MnVPt₆Ni (Fmm2, orthorhombic) | r²SCAN (remark: doubtful) | net magnetization: 0.45 μB/atom
L12 TiPd₃ (Pm3̄m, cubic) | SCAN | electronic DOS in a window of about ±0.2 eV centered on the Fermi energy: 0.410 states/eV per atom | Fermi-surface average of vF: 2.501 10⁵ m/s
Cs₆H₂ClF₃ (Cm, monoclinic) | HSE06 | calculated bandgap: 4.15 eV
Co₃PtNi₂ (P2/m, monoclinic) | PET-OMat-S (machine-learned potential) | atomic volume: 11.8 Å³ per atom
cubic perovskite SrSnO₃, (111) in-plane biaxial strain of +1.5% | GLLB-SC (remark: doubtful) | directionally averaged hole effective mass (harmonic mean): 1.375 m₀
MgZrPt₄Ga₂ (Amm2, orthorhombic), (001) in-plane biaxial strain of +2% | r²SCAN | atomic volume: 16.7 Å³ per atom
TiIn₂AlO₆ (R3, rhombohedral) | CHGNet 0.3.0 (machine-learned potential) | lowest optical phonon frequency at Γ (imaginary shown as negative): 103.9 cm-1
Ta₄IrCu₃ (Pmmm, orthorhombic) | HISS+SOC | electronic DOS in a window of about ±0.2 eV centered on the Fermi energy: 0.603 states/eV per atom
Pt₈Al (I4/mmm, tetragonal) | SevenNet-0 (machine-learned potential) | lowest optical phonon frequency at Γ (imaginary shown as negative): 50.48 cm-1
Ta₂ReS₄Se₂ (P3m1, trigonal) | r2SCAN+D3(BJ) | enthalpy of formation: -0.90 eV/atom
SnSi7 (P-4m2) | r²SCAN | calculated bandgap: 0.46 eV
stillwellite-type BaBPO₅ | PBEsol | median optical transition energy: 12.36 eV